Simulation summary

Within DFT-r2SCAN, Li<sub>2</sub>MnCl<sub>4</sub> (I-42m, #121) (biaxially strained by +2.4% in the (001) plane) is found to have a maximum site-projected spin moment of 4.277 μ_B. Within optB88-vdW, Y<sub>2</sub>LuHf<sub>3</sub>Ir<sub>6</sub> (Immm, #71) is found to have a DOS within ~0.4 eV of E<sub>F</sub> of 0.638 states/eV per atom. GaSe2 (P1) (+1.6% uniaxial strain along [100]) was studied in DFT-HSE06, where its electron band mass equals 0.25 m₀. LuAuSnS<sub>3</sub> (Cmcm, #63) was studied in DFT-r2SCAN, where its D<sub>calc</sub> equals 6.874 g/cc, its average nearest-neighbor distance ⟨d<sub>NN</sub>⟩ equals 2.507 Å, its a-axis lattice constant equals 3.958 Å, its length of lattice vector b equals 14.11 Å, its c-axis lattice parameter equals 10.16 Å and its ⟨d⟩ from the Lu site to its 6 NNs equals 2.690 Å. Within DFT-PBEsol, La<sub>6</sub>PAs<sub>5</sub> (C2/m, #12) (sheared by +4.5% between the [001] and [010] axes) is found to have a DOS within ~0.4 eV of E<sub>F</sub> of 0.182 states/eV per atom, an E<sub>strain</sub> of 7.896 meV atom⁻¹ and a τ of 1.982 GPa. Li<sub>7</sub>Mn<sub>5</sub>O<sub>12</sub> (P2/m, #10) (biaxially strained by -1% in the (100) plane) was studied in MACE-MPA-0 (machine-learned potential), where its E<sub>strain</sub> equals 1.896 meV atom⁻¹ and its mean in-plane stress (negative in compression) equals -3.161 GPa. Within HSE06+BSE, Sn2H2Cl4 (P21/c) (at 2 GPa) is found to have a binding energy E<sub>bind</sub> of the lowest momentum-direct exciton of 0.595 eV and a n(589 nm) with excitonic effects of 2.232. Within DFT-HSE06, MgGeTeO<sub>6</sub> (P312, #149) is found to have a K<sub>0</sub> of 138 GPa. Within DFT-PBEsol, Zn<sub>3</sub>GaFeO<sub>6</sub> (R3m, #160) (in the unit cell of Zn<sub>3</sub>InFeO<sub>6</sub>) is found to have a total magnetic moment per atom of 0.25 Bohr magnetons per atom. Within DFT-r2SCAN, NaCuI6 (P-1) is found to have a hole effective mass (harmonic mean over directions) of 1.223 m₀, an isotropic shear modulus μ (Hill approximation) of 3.87 GPa, an E<sub>Hill</sub> of 9.80 GPa, a Voigt-Reuss-Hill Poisson ratio ν<sub>VRH</sub> of 0.266 and a speed of sound (longitudinal, polycrystalline) of 1.719 km/s. Within rVV10, ordered HgSn<sub>0.5</sub>Si<sub>0.5</sub>P<sub>2</sub> (Aem2, #39) is found to have a volume per atom of 24.5 Å³/atom. SnTiMoSe6 (P3m1) (on the lattice of SnZrMoSe6) was studied in DFT-HSE06 (remark: doubtful), where its total magnetic moment per atom equals 0.02 Bohr magnetons per atom. Mn2HgC (R-3m) (spins 120° spiral) was studied in DFT-PBEsol, where its total magnetic moment per atom equals 0.00 Bohr magnetons per atom. Within DFT-r2SCAN, TlCoF<sub>6</sub> (R-3, #148) is found to have a total magnetic moment per atom of 0.50 Bohr magnetons per atom. Within DFT-r2SCAN, RuCoCuAl (P4mm, #99) is found to have a lowest zone-centre optic mode frequency (negative when imaginary) of 178.8 1/cm. Within DFT-r2SCAN, Ba<sub>4</sub>BiI<sub>5</sub> (Immm, #71) (sheared by +3.38% between the [010] and [001] axes) is found to have a calculated E<sub>g</sub>^dir of 1.562 eV. Within SOGGA, Nb5Ni (Cmmm) (+2% uniaxial strain along [001]) is found to have a DOS within ~0.2 eV of E<sub>F</sub> of 1.033 states/eV per atom. Within DFT-HSE06, Ga4SbAs3 (P63mc) is found to have an a-axis lattice constant of 8.166 Å, a c-axis lattice parameter of 6.727 Å, a D<sub>calc</sub> of 5.346 g/cc and an average nearest-neighbor distance ⟨d<sub>NN</sub>⟩ of 2.484 Å. CuTlO2 (P-4m2) was studied in MACE-MPA-0 (machine-learned potential), where its K<sub>0</sub> equals 86 GPa. Within DFT-r2SCAN, KMnCl3 (Pm-3m) (-3% biaxial strain in the (111) plane, other dimensions held) is found to have a maximum site-projected spin moment of 4.420 μ_B and a mean in-plane stress (negative in compression) of -2.965 GPa. Experiment gives unstrained KMnCl3 (orthorhombic, Pnma) an ordered moment of 3.78 μB (for Mn, 1.4 K). Within PET-OMat-S (machine-learned potential), CrMn2Pt (Fm-3m) (remark: without LO-TO splitting) is found to have an ω<sub>max</sub>(Γ) of 202 1/cm. MgNbCu4 (F-43m) (on the lattice of MgHfCu4) was studied in DFT-r2SCAN, where its DOS within ~0.2 eV of E<sub>F</sub> equals 0.760 states/eV per atom. Within PET-OMat-S (machine-learned potential), BaTiP<sub>2</sub> (R-3m, #166) is found to have a K<sub>0</sub> of 69 GPa. Within DFT-HSE06, Ga6NP4As (P3m1) is found to have a calculated band gap of 0.29 eV.